Simulation summary

## AsCaK [P-6m2]
HSEsol results
ΔE$_f$: -0.68 eV atom⁻¹